First-principles data

With HSE06, we obtain for a substitutional Pt impurity at the Ga site (Pt_Ga) in zincblende gallium phosphide a distance from the Pt atom to its nearest neighbour, P (charge -2) of 2.31 Å, a displacement of the Pt atom from the lattice site (charge -2) of 0.08 Å, a distance from the Pt atom to its nearest neighbour, P (charge -3) of 2.27 Å and a displacement of the Pt atom from the lattice site (charge -3) of 0.02 Å.
With r²SCAN with HSE06 band edges, we obtain for Fe at a substitutional site (Fe_Si) in diamond cubic silicon (remark: a lower state may be missing; unreliable, as a larger cell changes the relaxation energy greatly; this method missed its lab check on levels) a relaxation energy (electron capture at charge +1) of 0.12 eV and a mean phonon energy (electron capture at charge +1) of 40 meV.
Calculations on a neutral B atom on Si's site in H-terminated 3C-SiC(001)-(2×1) (1.52 nm² cell) with r²SCAN+rVV10 (remark: this method missed its lab check; a carrier lies partly on the slab's underside; includes a rearrangement of the surface; may include the trapping of the dopant's carrier) yield a segregation energy from the ninth atomic layer to the third atomic layer (under a dimer row) (negative if favourable) of -0.09 eV.
Calculations on the vacancy-Nb pair (V_O–Nb_Zr) in m-zirconium dioxide (charge +2, spin 1/2, on the O site with 3 Zr at a mean 2.09 Å, about C1 symmetry, nucleus: O with 1 Nb at 2.12 Å and 3 Zr at 2.16 to 2.30 Å, 2.12 Å from the atom with the most spin) with HSE06 yield a principal ¹⁷O hyperfine value (smallest in size) of -5.50 MHz, a principal ¹⁷O hyperfine value (middle in size) of -6.29 MHz, a principal ¹⁷O hyperfine value (largest in size) of -18.8 MHz and a core-polarization part of the isotropic ¹⁷O hyperfine coupling of 2.14 MHz.
Calculations on C on N's site next to O on N's site in wurtzite AlN (space group P63mc) (charge +1, spin 1/2, about C1 symmetry, nucleus: N with 4 Al at 1.89 to 1.91 Å, 3.0 Å from the atom with the most spin) with DD-PBE0 on HSE06 geometries yield an isotropic ¹⁴N hyperfine coupling a of 7.26 MHz, an axial ¹⁴N hyperfine coupling b (A∥ = a + 2b) of 3.56 MHz, a quadrupole coupling eQVzz/h of ¹⁴N of 0.40 MHz and a net spin on the atom (in its Voronoi cell) of 0.065 electrons.
Calculations on an O atom (bonded to 2 Ga and 2 Zn; to 2 Ga and 1 Zn without the defect; 2.80 Å from the defect) at an O vacancy with one H 3.8 Å away (charge -1; as H on metal; the missing O was bonded to 1 In, 1 Ga and 2 Zn; the metals nearest to the vacant site are Zn at 1.6 Å, In at 1.6 Å, Zn at 2.1 Å, Zn at 2.4 Å and Ga at 2.9 Å) in a-InGaZnO (In:Ga:Zn = 1:1:4) with HSE06 on r²SCAN geometries (remark: such values missed their lab check; a learned potential made the glass; it may ionize in a larger cell; metals trap two of the electrons, and in HSE06 such forms are almost never as stable as charge +1) yield a quadrupole coupling C_Q of ¹⁷O of 3.39 MHz.
Calculations on Mo substituted for Si at the coincidence interface of tetragonal MoSi2(110) and the Si-terminated 3C-SiC(111) surface (substituting on the most compressed Si site, one antisite atom per 0.71 nm², matched at 4:9 surface cells, rotated by 0.1°, SiC strained by -2% and -2.3%) with r²SCAN (remark: not checked against measurements; an idealized interface, with no sites tried inside the SiC) yield a segregation energy from a substitutional site in bulk MoSi2 (negative if bound) of -0.69 eV.
With r²SCAN+rVV10, we obtain for the band of the symmetric N-H stretch of NH2 bonded to two Hf (2 modes per cell) at the reacting site before the step N-H* + MoO2Cl2 → N-MoO2Cl* + HCl on aminated monoclinic HfO2(001) covered with bridging NH2 (3.8 per nm²) and bridging OH (3.8 per nm²) (1.1 nm² cell) a mean length of the stretching bonds of 1.014 Å and a Cartesian force constant between the bond's two atoms (along the bond) of 40.9 eV/Å².
Calculations on the etch step *Al + *OH + HCl(g) + H2O(g) → *Al-Cl + H2O(g) + H2O(g) (HCl turning OH into H2O, with H2O as the proton's relay) on hydroxylated α-Al2O3(1-102), with 4.1 terminal OH and 4.1 bridging OH per nm² (1.22 nm² cell) with HSE06-D3(BJ)//r²SCAN+rVV10 yield a calculated gap of the thin slab with its surface states (before the step) of 6.15 eV, a highest occupied level of the slab (before the step, relative to vacuum) of -7.38 eV and a lowest unoccupied level of the slab (before the step, relative to vacuum) of -1.23 eV.
With r²SCAN+rVV10, we obtain for a bilayer of WSiGeN4 (N-Ge-N-W-N-Si-N from the bottom) on WSiGeN4 (N-Si-N-W-N-Ge-N from the bottom) midway between AbBcBbA BaAcAaB and AbBcBbA CbBaBbC stacking (sites lettered from the bottom, anions in capitals) (remark: not checked against measurements) an energy relative to AbBcBbA BaAcAaB stacking of 34.57 meV per unit cell and an interlayer spacing between the facing atomic planes of 2.946 Å.
With transition-state theory on rev-vdW-DF2//r²SCAN+rVV10, we obtain for the etch step Br2(g) → Br (on a further Ge) + Br (on the site's own Ge), with the surface's Ge-Ge and Ge-Ge parted, and Ge-H formed (the first reaction of Br2 near the Ge-Ge chain bond of (*Ge)(*GeH)2GeH) on (110)-oriented germanium in which every top surface atom carries one H atom (1.36 nm² cell) (remark: r2SCAN+rVV10 missed its lab check on barriers; another bond may react more easily) a log10 of the rate of crossing the barrier in s⁻¹ (from the gas at 1 Torr, per free site, 25 °C) of -2.0, a log10 of the rate of crossing the barrier in s⁻¹ (from the gas at 1 Torr, per free site, 250 °C) of 0.2, a log10 of the rate of crossing the barrier in s⁻¹ (from the gas at 1 Torr, per free site, 600 °C) of 1.5, a log10 of the rate constant of crossing the barrier in s⁻¹ (from the adsorbed state, 25 °C) of 1.8, a log10 of the rate constant of crossing the barrier in s⁻¹ (from the adsorbed state, 250 °C) of 6.8 and a log10 of the rate constant of crossing the barrier in s⁻¹ (from the adsorbed state, 600 °C) of 9.4.
Calculations on an ordered monolayer of the sulfonic acid C8H18O3S (R-SO3H → RSO3* + ½ H2, R = octyl) on pristine Au(111) (3.92 molecules per nm², 2 per cell) with rev-vdW-DF2 (remark: this kind of calculation missed its lab check; such tilts were far too large; without the herringbone reconstruction) yield a mean tilt of the tails from the surface normal of 44 degrees.
With r²SCAN, we obtain for an In atom (with a share of the trapped electrons; neighbours O at 2.13, 2.17 and 2.17 Å; nearest metal In at 2.90 Å; 3.88 Å from the defect) at interstitial H (charge -1; as a hydroxyl; nearest metals Zn at 2.6 Å, Zn at 2.7 Å, Ga at 2.7 Å, In at 2.8 Å and Ga at 2.9 Å) in a-InGaZnO (In:Ga:Zn = 1:3:2) (remark: a learned potential made the glass; metals trap two of the electrons, and in HSE06 such forms are almost never as stable as charge +1) a gain of s electrons in the atom's sphere (relative to the same atom without the defect) of 0.14.
Calculations on wurtzite AlN with Ga on 8.33% of the cation sites and Gd on 8.33% of the cation sites (stress-free, one quasi-random Al40Ga4Gd4N48 cell, uniform polarization reversal through the layered hexagonal structure) with LDA (remark: not checked against measurements) yield a switching barrier of 225.2 meV per formula unit and an energy of the reversed state relative to the start, with the dopants left in place of 3.4 meV per formula unit.
With r²SCAN on HSE06 geometries, we obtain for a substitutional Cr impurity at the Ti site (Cr_Ti) in anatase titanium dioxide (charge +2, spin 1, about Cs symmetry, nucleus: O with 1 Cr at 2.01 Å and 2 Ti at 2.13 to 2.24 Å, 2.01 Å from the atom with the most spin) (remark: a lower, rearranged state exists; the ground state is unsure; in a test radical the isotropic part was over 25% off the all-electron value) an isotropic ¹⁷O hyperfine coupling a of -50.1 MHz and an axial ¹⁷O hyperfine coupling b (A∥ = a + 2b) of -61.1 MHz.
Calculations on a substitutional Cr impurity at the Pb site (Cr_Pb) in galena (lead(II) sulfide) (space group Fm-3m) (with the pure elements as reservoirs) with r²SCAN+rVV10 with HSE06 band edges (remark: not checked against measurements) yield a formation energy with Fermi level in mid gap of 0.19 eV and a most stable charge with Fermi level in mid gap of 1 e.
With HSE06, we obtain for Cd on Y's site in YAl3N4 (space group Cm) (an ordered alloy) (remark: not checked against measurements) a zero phonon line (electron capture at charge 0) of 2.75 eV, a relaxation energy (electron capture at charge 0) of 0.60 eV, a mean phonon energy (electron capture at charge 0) of 69 meV, a lower bound on the Huang Rhys factor (electron capture at charge 0) of 8.7, a classical barrier to nonradiative capture (electron capture at charge 0) of 1.92 eV and an emission peak if radiative (electron capture at charge 0) of 2.15 eV.
Calculations on the reaction AlMe3 → AlMe2* + Me* (dissociative adsorption) on clean (001) facet of monoclinic WO3 (1.08 nm² cell) with RPBE//r²SCAN+rVV10 (remark: not checked against measurements; charge probably enters the slab's conduction band, so it's sensitive to the k-mesh and method) yield an adsorption energy before reaction (negative if bound) of 0.04 eV.
With r²SCAN + harmonic transition-state theory, we obtain for an O vacancy near the interface of HfO2 on Ge(001) (0.4 Å into the amorphous HfO2 from interface 1, the upper (001) face of Ge against HfO2, total charge 0, reaction: the O vacancy + H2 → 2 H on its cations) (remark: one path at one site in one model; the bonds that change differ from those named; only H's modes are counted; no tunnelling; not checked against measurements) a kinetic isotope effect on the forward rate, hydrogen over deuterium (at 125 °C) of 1.9, a kinetic isotope effect on the forward rate, hydrogen over deuterium (at 400 °C) of 1.7, a kinetic isotope effect on the reverse rate, hydrogen over deuterium (at 125 °C) of 1.4 and a kinetic isotope effect on the reverse rate, hydrogen over deuterium (at 400 °C) of 1.3.
With harmonic transition-state theory on optB88-vdW//rev-vdW-DF2, we obtain for cleavage of Si2H6* to 2 SiH3* on Si-terminated C54-TiSi2(111) at 1.7 C6H6 nm⁻² precoverage (1.82 nm² cell) (remark: the same calculation in rev-vdW-DF2 missed its lab check on clean surfaces' barriers; an adsorbed state may be short-lived; it may split as it lands; the saddle is mainly another motion than the bond's breaking; further bonds break past the saddle) a log10 of the forward rate constant in s⁻¹ (200 °C) of 9.2, a log10 of the forward rate constant in s⁻¹ (300 °C) of 9.7 and a log10 of the forward rate constant in s⁻¹ (400 °C) of 10.0.
Calculations on an ordered monolayer of the phosphonic acid C6H7O3P (R-PO(OH)2 → RPO3* + H2, R = phenyl) on pristine Ni(111) (3.21 molecules per nm², 1 per cell) with BEEF-vdW on rev-vdW-DF2 geometries (remark: not checked against measurements; uncertain by about 0.2 μB) yield a change in the ferromagnetic slab's spin moment on coating of 0.5 μB per molecule.
Calculations on a bilayer of GaSe-type GaInS2 (S-In-Ga-S from the bottom) on PtSe2 in AbC BaaB stacking (sites lettered from the bottom, anions in capitals, strained to a common lattice) with HSE06 on r²SCAN+rVV10 geometries (remark: not checked against measurements) yield a calculated band gap of 1.96 eV.
With r²SCAN+rVV10, we obtain for the reaction Si-O + H2O → Si-OH + H-O of one molecule with one Si-O bond in amorphous TiSi2O6 (at one 1.64 Å bond picked for a low product, with the attacked Si bonded to 4 O, and the leaving O to 1 Si and 1 Ti at an angle of 140° to the bond) (remark: a learned potential made the glass) a zero-point correction to the transition-state energy (relative to the free gas and the empty glass) of 0.07 eV and a zero-point correction to the reaction energy (from the free gas and the empty glass) of 0.08 eV.
With CCSD(T)//ωB97X-D3(BJ), we obtain for the gas-phase addition of CH3OH to OsO4 to form OsO3(CH3O)(OH) (remark: not checked against measurements) a reaction enthalpy at 298 K of 59.8 kJ/mol.
With PBEsol, we obtain for the band of the rock of NH2 bonded to Si (mixed with the Si-N stretch of NH2 bonded to Si; the higher in wavenumber of 2 such; 4 modes per cell) at the reacting site after the step N-H* + MoF6 → N-MoF5* + HF on β-Si3N4(0001) with 6.0 NH2 and 6.0 NH per nm² (1.5 nm² cell) (remark: such values missed their lab check in r2SCAN+rVV10; other bonds also changed, which the equation doesn't show; the product may have lower forms) a harmonic wavenumber (intensity-weighted mean) of 879 cm-1.
With HSE06, we obtain for a regular Ge-Ge bond with added F near the interface of GeO2 on Ge(001) (1.1 Å into the Ge from interface 1) (remark: one site in one model; this method missed its lab check) a transition level above valence band of Ge (+1/-1) of 0.30 eV.
With r²SCAN with semicore states, we obtain for an O atom (bonded to 4 In at 2.10 to 2.55 Å) in a-InGaZnO (In:Ga:Zn = 5:1:3) (defect-free, quenched sample 5) (remark: such values missed their lab check; a learned potential made the glass) a quadrupole coupling C_Q of ¹⁷O of 3.92 MHz.
Calculations on one Kr atom in a-MgAl2O4 (at one cell's lowest site, centred 2.56 Å from the nearest atom of the undisturbed glass, closest contact Kr to O 2.85 Å) with r²SCAN on r²SCAN+rVV10 geometries (remark: not checked against measurements; a learned potential made the glass) yield a solution energy (from the free gas, negative if bound) of 1.35 eV.
Calculations on Sr-deficient perovskite SrZrO3 with 1 Sr-site vacancy and 2 Sr-site Bi per 8 f.u. (lowest arrangement found, stress-free, space group Pm, pseudocubic axes a ≤ b ≤ c) with r²SCAN+rVV10 (remark: not checked against measurements; includes local shifts around the defects) yield a mean polar displacement of Zr along a of 0.000 Å, a mean polar displacement of Zr along b of 0.024 Å and a mean polar displacement of Zr along c of 0.047 Å.
With r²SCAN, we obtain for an In atom (with a share of the trapped electrons; neighbours O at 2.11, 2.32, 2.35, 2.39 and 2.44 Å; nearest metal In at 2.86 Å; 2.84 Å from the defect) at interstitial H (charge -1; as a hydroxyl; nearest metals Ga at 2.5 Å, Ga at 2.5 Å, Ga at 2.5 Å, Ga at 2.6 Å and In at 2.8 Å) in amorphous In-Ga oxide (In:Ga = 1:2) (remark: not checked against measurements; a learned potential made the glass; metals trap two of the electrons, and in HSE06 such forms are almost never as stable as charge +1; includes a lasting rearrangement of the glass; without the cell's charged background, about 0.2 eV higher per unit of positive charge; with the core hole its sign may differ) an initial-state In 1s binding-energy shift (relative to its element's mean in the defect-free film) of 0.39 eV and an initial-state In 1s binding-energy shift (relative to the same atom without the defect) of 0.20 eV.
With transition-state theory on PBEsol, we obtain for a single Si atom adsorbed on Rh(110) (remark: the same calculation in r2SCAN+rVV10 missed its lab check on barriers; the prefactor is assumed, and may be tenfold off) a rate per path of exchange with a surface atom (25 °C) of 11 s⁻¹, a rate per path of exchange with a surface atom (100 °C) of 2200 s⁻¹, a rate per path of exchange with a surface atom (250 °C) of 920000 s⁻¹ and a rate per path of exchange with a surface atom (400 °C) of 2.6e+07 s⁻¹.
Calculations on a freestanding rutile-type TiO2 (P42/mnm) nanosheet with (110) faces and a thickness of 6 cation layers (2×1 cell, bare, doped with 1 Be for Ti and 1 O vacancy per 38 Å² cell, dopants in the outermost cation layer) with PBEsol on r²SCAN+rVV10 geometries (remark: not checked against measurements) yield a solution energy (taking up wurtzite BeO and giving off rutile TiO2) of 1.170 eV per Be and a change on doping in the vacuum-level step (face near the dopants minus far face) of 0.09 eV.